At the r²SCAN+rVV10 level, Si-doped layered hexagonal Al0.67Sc0.33N with charge-compensating cation vacancies (Si on 18.8%, vacancies on 6.25% of cation sites), layers held flat (stress-free, one quasi-random Al20Sc16Si9N48 cell) shows an effective coordination number of N of 3.8 and a mean bond length of N of 1.946 Å.
According to r²SCAN+rVV10, w-Al0.67Sc0.33N with 6.25% Ti and 2.08% compensating vacancies on the cation sublattice (stress-free, one quasi-random Al28Sc16Ti3N48 cell) has an effective coordination number of N of 3.7 and a mean bond length of N of 1.951 Å.
At the r²SCAN+rVV10 level, zb-Al0.67Sc0.33N with 6.25% of the cations replaced by Ca and 2.08% of the N sites left vacant for charge compensation (stress-free, one quasi-random Al29Sc16Ca3N47 cell) shows an effective coordination number of N of 3.7 and a mean bond length of N of 1.956 Å.
According to r²SCAN+rVV10, Ga-Y co-doped wurtzite AlN with 16.7% Ga and 16.7% Y on the cation sites (stress-free, one quasi-random Al32Ga8Y8N48 cell) has an effective coordination number of N of 3.7 and a mean bond length of N of 1.935 Å.
At the r²SCAN+rVV10 level, wurtzite AlN with Ca on 16.7% of the cation sites and Si on 16.7% of the cation sites ((0001) film at -2% biaxial strain, one quasi-random Al32Ca8Si8N48 cell) shows an effective coordination number of N of 3.3 and a mean bond length of N of 1.854 Å.
According to r²SCAN+rVV10, Sr-Zr co-doped wurtzite AlN with 4.17% Sr and 4.17% Zr on the cation sites (stress-free, one quasi-random Al44Sr2Zr2N48 cell) has an effective coordination number of N of 3.8 and a mean bond length of N of 1.904 Å.
At the r²SCAN+rVV10 level, wurtzite AlN with Mg on 8.33% of the cation sites and Si on 8.33% of the cation sites ((0001) film at +1% biaxial strain, one quasi-random Al40Mg4Si4N48 cell) shows an effective coordination number of N of 3.8 and a mean bond length of N of 1.889 Å.
At the r²SCAN+rVV10 level, zinc blende Al0.67Sc0.33N with Ge on 12.5% of the cation sites and compensating vacancies on 4.17% of the cation sites (stress-free, one quasi-random Al24Sc16Ge6N48 cell) shows an effective coordination number of N of 3.6 and a mean bond length of N of 1.940 Å.
At the r²SCAN+rVV10 level, layered hexagonal (held flat) AlN with Ca on 8.33% of the cation sites and Si on 8.33% of the cation sites (stress-free, one quasi-random Al40Ca4Si4N48 cell) shows an effective coordination number of N of 4.4 and a mean bond length of N of 1.950 Å.
According to r²SCAN+rVV10, Ca-Ta co-doped wurtzite GaN with 4.17% Ca and 2.08% Ta on the cation sites (stress-free, one quasi-random Ga45Ca2TaN48 cell) has an effective coordination number of N of 3.9 and a mean bond length of N of 1.951 Å.
According to r²SCAN+rVV10, AlN in the flat-layer P6_3/mmc-type hexagonal structure (planarity imposed), with Mg on 25% and Ta on 12.5% of cation sites (clamped to the wurtzite phase's (0001) plane at -1% biaxial strain, one quasi-random Al30Mg12Ta6N48 cell) has an effective coordination number of N of 3.6 and a mean bond length of N of 1.869 Å.
At the r²SCAN+rVV10 level, wurtzite GaN with Mg on 12.5% of the cation sites and Zr on 12.5% of the cation sites (stress-free, one quasi-random Ga36Mg6Zr6N48 cell) shows an effective coordination number of N of 3.9 and a mean bond length of N of 1.976 Å.
According to r²SCAN+rVV10, wurtzite Al0.75Sc0.25N with Mg on 18.8% of the cation sites and compensating vacancies on 6.25% of the N sites (stress-free, one quasi-random Al27Sc12Mg9N45 cell) has an effective coordination number of N of 3.8 and a mean bond length of N of 1.952 Å.
At the r²SCAN+rVV10 level, GaN in the flat-layer P6_3/mmc-type hexagonal structure (planarity imposed), with Zn on 4.17% and Ti on 4.17% of cation sites (stress-free, one quasi-random Ga44Zn2Ti2N48 cell) shows an effective coordination number of N of 3.5 and a mean bond length of N of 1.942 Å.
According to r²SCAN+rVV10, lanthanum-doped Al0.67Sc0.33N, rocksalt phase, doping level 4.17% of cation sites (stress-free, one quasi-random Al30Sc16La2N48 cell) has an effective coordination number of N of 5.5 and a mean bond length of N of 2.114 Å.
At the r²SCAN+rVV10 level, zinc blende Al0.83Sc0.17N with Y on 2.08% of the cation sites (stress-free, one quasi-random Al39Sc8YN48 cell) shows an effective coordination number of N of 3.9 and a mean bond length of N of 1.924 Å.
At the r²SCAN+rVV10 level, Mg-Nb co-doped wurtzite GaN with 33.3% Mg and 16.7% Nb on the cation sites (stress-free, one quasi-random Ga24Mg16Nb8N48 cell) shows an effective coordination number of N of 3.8 and a mean bond length of N of 1.983 Å.
At the r²SCAN+rVV10 level, wurtzite Al0.67Sc0.33N with Si on 2.08% of the cation sites and C on 2.08% of the anion sites (stress-free, one quasi-random Al31Sc16SiCN47 cell) shows an effective coordination number of N of 3.8, a mean bond length of N of 1.941 Å, an effective coordination number of C of 3.3 and a mean bond length of C of 1.967 Å.
According to r²SCAN+rVV10, layered hexagonal (held flat) AlN with Ca on 25% of the cation sites and Ti on 25% of the cation sites (stress-free, one quasi-random Al24Ca12Ti12N48 cell) has an effective coordination number of N of 3.9 and a mean bond length of N of 2.005 Å.
At the r²SCAN+rVV10 level, AlN in the flat-layer P6_3/mmc-type hexagonal structure (planarity imposed), with B on 12.5% and Y on 12.5% of cation sites (stress-free, one quasi-random Al36B6Y6N48 cell) shows an effective coordination number of N of 3.2 and a mean bond length of N of 1.820 Å.
At the r²SCAN+rVV10 level, layered hexagonal Al0.75Sc0.25N doped with 16.7 cat% La, held flat (clamped to the wurtzite phase's (0001) plane at -2% biaxial strain, one quasi-random Al28Sc12La8N48 cell) shows an effective coordination number of N of 3.0 and a mean bond length of N of 1.904 Å.
At the r²SCAN+rVV10 level, Ca-Zr co-doped wurtzite AlN with 8.33% Ca and 8.33% Zr on the cation sites ((0001) film at 0% biaxial strain, one quasi-random Al40Ca4Zr4N48 cell) shows an effective coordination number of N of 3.7 and a mean bond length of N of 1.918 Å.
At the r²SCAN+rVV10 level, Ca-Zr co-doped wurtzite AlN with 25% Ca and 25% Zr on the cation sites (stress-free, one quasi-random Al24Ca12Zr12N48 cell) shows an effective coordination number of N of 3.2 and a mean bond length of N of 1.981 Å.
At the r²SCAN+rVV10 level, Mg-Si co-doped wurtzite AlN with 4.17% Mg and 4.17% Si on the cation sites (stress-free, one quasi-random Al44Mg2Si2N48 cell) shows an effective coordination number of N of 3.9 and a mean bond length of N of 1.885 Å.
At the r²SCAN+rVV10 level, zinc blende GaN with Zn on 12.5% of the cation sites and Zr on 12.5% of the cation sites (stress-free, one quasi-random Ga36Zn6Zr6N48 cell) shows an effective coordination number of N of 3.9 and a mean bond length of N of 1.972 Å.
According to r²SCAN+rVV10, wurtzite Al0.75Sc0.25N with Hf on 2.08% of the cation sites and C on 2.08% of the anion sites (stress-free, one quasi-random Al35Sc12HfCN47 cell) has an effective coordination number of N of 3.8, a mean bond length of N of 1.936 Å, an effective coordination number of C of 3.9 and a mean bond length of C of 1.984 Å.
According to r²SCAN+rVV10, Zn-Zr co-doped wurtzite AlN with 16.7% Zn and 16.7% Zr on the cation sites ((0001) film at -1% biaxial strain, one quasi-random Al32Zn8Zr8N48 cell) has an effective coordination number of N of 3.8 and a mean bond length of N of 1.930 Å.
According to r²SCAN+rVV10, wz-Al0.75Sc0.25N with a cation-site Y concentration of 16.7% ((0001) film at -1% biaxial strain, one quasi-random Al28Sc12Y8N48 cell) has an effective coordination number of N of 3.6 and a mean bond length of N of 1.965 Å.
At the r²SCAN+rVV10 level, Mg-Zr co-doped wurtzite GaN with 8.33% Mg and 8.33% Zr on the cation sites ((0001) film at +2% biaxial strain, one quasi-random Ga40Mg4Zr4N48 cell) shows an effective coordination number of N of 3.9 and a mean bond length of N of 1.984 Å.
At the r²SCAN+rVV10 level, layered hexagonal Al0.75Sc0.25N doped with 8.33 cat% Ga, held flat (clamped to the wurtzite phase's (0001) plane at +2% biaxial strain, one quasi-random Al32Sc12Ga4N48 cell) shows an effective coordination number of N of 3.9 and a mean bond length of N of 1.935 Å.
According to r²SCAN+rVV10, layered h-Al0.75Sc0.25N (constrained flat) doped with 4.17 cat.% Mg and with O on 4.17% of the anion sites (stress-free, one quasi-random Al34Sc12Mg2N46O2 cell) has an effective coordination number of N of 4.6, a mean bond length of N of 1.996 Å, an effective coordination number of O of 4.1 and a mean bond length of O of 2.018 Å.
At the r²SCAN+rVV10 level, boron-doped Al0.67Sc0.33N, rocksalt phase, doping level 12.5% of cation sites (stress-free, one quasi-random Al26Sc16B6N48 cell) shows an effective coordination number of N of 3.8 and a mean bond length of N of 1.873 Å.